Simulation summary

| Formula | Space group | Case | Theory | Remark | Result |
|---|---|---|---|---|---|
| Ge4SSe2Te | Pm | Pm order with 67% unlike pairs | rVV10 | - | calculated band gap 0.7 eV |
| Na2Hg2CSe | P-6m2 | - | MACE-MPA-0 (machine-learned potential) | - | elastic stiffness constant C11 48.73 GPa; elastic stiffness constant C12 71.26 GPa; elastic stiffness constant C13 19.01 GPa; elastic stiffness constant C33 16.47 GPa; elastic stiffness constant C44 10.10 GPa |
| MoReS4 | - | ultrathin sheet, +1% uniaxial strain along a shortest lattice vector, other dimensions held | MACE-MPA-0 (machine-learned potential) | without LO-TO splitting | highest-frequency Γ mode without LO–TO splitting 436 1/cm |
| B2NP | R3m | -2.4% biaxial strain in the (0001) plane, other dimensions held | DFT-LDA | - | lowest q = 0 optical phonon frequency ν_opt (minus sign if imaginary) 291.0 1/cm |